First-principles data

Compound; Space group; Case; Theory; Remark; Result
W5Ir4Ni; P4/mmm; -; GGA-PBEsol; -; bulk modulus 346 GPa
AgPd₁₄Hf; P4/mmm, tetragonal; v_Pd⁰ defect (site 5 of 5), cell size N_atoms = 32; r2SCAN meta-GGA; -; density of states within about 0.4 eV of the Fermi level 1.028 states/eV per atom
(100)-oriented ZnSr₂PAs surface; Cmc2₁, orthorhombic; 8.4 Å thick film; optB88-vdW; -; ionization energy 3.37 eV
Hf₃ScTe₈; C2/m, monoclinic; -; HSE06+D3(BJ); -; density of states within about 0.4 eV of the Fermi level 0.216 states/eV per atom
(101̄0)-oriented Sc₂GeS surface; R3̄m, rhombohedral; 6.4 Å thick film; HSE06 hybrid DFT; -; density of states within about 0.2 eV of the Fermi level 0.457 states/eV per atom
ordered Sc₃In₀.₂₅Al₀.₇₅; P4/mmm, tetragonal; Tl_Al defect (site 2 of 2), 1 out of 6; GGA-PBEsol; -; substitution energy 0.07 eV
(100)-oriented CoMnBaP₂ surface; I4̄m2, tetragonal; 3.8 Å thick film; r2SCAN meta-GGA; -; "density of states within about 0.2 eV of the Fermi level 0.518 states/eV per atom; spin polarisation near the Fermi level -1.02 %; largest spin moment on one atom 3.751 μB"
SiN2; Pa-3; Pt substituting for Si, 1 in 8; DD-RSH-CAM; -; "calculated widest gap near the Fermi level 5.497 eV; calculated gap between filled and empty levels 5.497 eV"
ordered In₀.₂₅Ga₀.₇₅P₀.₈₇₅As₀.₁₂₅; Cm, monoclinic; P_Ga⁰ defect (site 4 of 4), 32-atom supercell, referenced to the pure elements; HSE06 hybrid DFT; doubtful: it includes the strain energy of another functional's geometry; defect formation energy 3.16 eV
ZnCu₃Mg₂; P6₃/mmc, hexagonal; -; SG4; -; density of states within about 0.4 eV of the Fermi level 0.348 states/eV per atom
NaH₃O₂; Pbca, orthorhombic; free-standing 2D crystal, 1-layer; HSE06+D3; -; electron affinity 0.98 eV
(112̄0)-oriented Mg₅SrP₄ surface; P3̄m1, trigonal; 6.3 Å thick film; HLE16; -; calculated band gap 1.59 eV
langasite-type Ba₃Ga₃Si₂TaO₁₄; -; -; r²SCAN+D3(BJ); -; "calculated widest gap near the Fermi level 4.507 eV; calculated gap between filled and empty levels 4.507 eV"
(101)-oriented MoSi2-type AlAu₂ surface; -; 9.3 Å thick film; r2SCAN meta-GGA; -; surface energy 1.19 J/m2
LaMgNO; Pca2₁, orthorhombic; Sb_Mg defect, 1 out of 8; AM05; doubtful: it includes the strain energy of another functional's geometry; substitution energy 4.68 eV
Sc4GaAl2N7; Cm; neutral Sc vacancy (site 1 of 4), 28-atom cell; HSE06 hybrid DFT; doubtful: the moment doesn't fit the electron count, so bands are partly filled on this k-mesh; "calculated widest gap near the Fermi level 1.371 eV; calculated gap between filled and empty levels 0.000 eV; net spin moment of the cell 1.5 μB; largest spin moment on one atom 0.402 μB"